HSE12 run on Zn₂Hg₂STe₃(010) surface in Cm, 8.7 Å thick film (remark: doubtful: it includes the strain energy of another functional's geometry) finished: surface formation energy = 0.15 J/m²
DFT (r2SCAN) run on HgCu₂SiSe₂Te₂(110) surface in Fmm2, 11.8 Å thick film finished: surface formation energy = 0.45 J/m²
MS1 run on CsBr2 in I4/mmm, (110) surface, 3.4 Å film (remark: doubtful: it includes the strain energy of another functional's geometry) finished: surface formation energy = 0.08 J/m²
DFT (LDA) run on Ni₄Ru(110) surface in I4/m, 11.9 Å thick film (remark: doubtful: it includes the strain energy of another functional's geometry) finished: surface formation energy = 3.25 J/m²
SevenNet-l3i5 (machine-learned potential) run on PdFeYSi₂(100) surface in I-4m2, 7.9 Å thick film finished: surface formation energy = 1.44 J/m²
vdW-DF2 run on HfLi₂Na₂O₄(001) surface in C2/m, 18.4 Å thick film (remark: doubtful: it includes the strain energy of another functional's geometry) finished: surface formation energy = 0.55 J/m²
hybrid DFT (HSE06) run on AgCo₄Se₈(001) surface in F-43m, 5.0 Å thick film (remark: doubtful: it includes the strain energy of another functional's geometry) finished: surface formation energy = 0.68 J/m²
DFT (r2SCAN) run on PbYbLi(11-20) surface in P-6m2, 4.8 Å thick film finished: surface formation energy = 0.75 J/m²
AM05 run on Ga₂InTe₄(101) surface in I-42m, 10.9 Å thick film (remark: doubtful: it includes the strain energy of another functional's geometry) finished: surface formation energy = 0.25 J/m²
DFT (r2SCAN) run on InAl2NP2 in I-4m2, (100) surface, 9.4 Å film finished: surface formation energy = 0.74 J/m²
DFT (PBEsol) run on Zn₅Au(010) surface in P2₁/m, 16.0 Å thick film finished: surface formation energy = 1.08 J/m²
DFT (PBEsol) run on MnKF₄(010) surface in P2₁/c, 11.5 Å thick film finished: surface formation energy = 0.27 J/m²
DFT (r2SCAN) run on La2Ir2Ni in Immm, (100) surface, 6.4 Å film finished: surface formation energy = 1.33 J/m²
PET-OMAD-S (machine-learned potential) run on Rh₃Nb₂Mg(110) surface in P4/mmm, 4.1 Å thick film finished: surface formation energy = 1.93 J/m²
PET-MAD-S 1.6+D3(BJ) (machine-learned potential) run on BiPbO₂Cl(110) surface in Cmcm, 10.2 Å thick film finished: surface formation energy = 0.58 J/m²
PET-MAD-S 1.6 (machine-learned potential) run on Ni₂Ti₃(110) surface in P4/mmm, 6.3 Å thick film finished: surface formation energy = 1.94 J/m²
r2SCAN+SOC run on PtRh₂Sc₃(101) surface in P4/mmm, 9.1 Å thick film (remark: doubtful: it includes the strain energy of another functional's geometry) finished: surface formation energy = 1.96 J/m²
hybrid DFT (HSE06) run on NbZr₅C₆(010) surface in C2/m, 4.9 Å thick film (remark: doubtful: it includes the strain energy of another functional's geometry) finished: surface formation energy = 3.61 J/m²
PET-OMat-S (machine-learned potential) run on PtCuAl4 in C2/m, (100) surface, 13.4 Å film finished: surface formation energy = 1.16 J/m²
DFT (PBEsol) run on ZnTe(010) surface in Pmmn, 6.6 Å thick film finished: surface formation energy = 0.20 J/m²; vs experiment: ZnTe (F-43m): surface energy = 0.56 J/m² ((110) face, fracture energy, fracture experiments)
DFT (r2SCAN) run on AgYLaMg(110) surface in P4mm, 7.9 Å thick film finished: surface formation energy = 0.95 J/m²
hybrid DFT (HSE06) run on Sr₃SSe₂(11-20) surface in P-3m1, 4.3 Å thick film finished: surface formation energy = 0.65 J/m²
DFT (PBEsol) run on ZnNb₄Si(101) surface in P4/mcc, 7.8 Å thick film finished: surface formation energy = 2.55 J/m²
DFT (PBEsol) run on La2Ni3Ge in P-6m2, (11-20) surface, 8.2 Å film finished: surface formation energy = 1.45 J/m²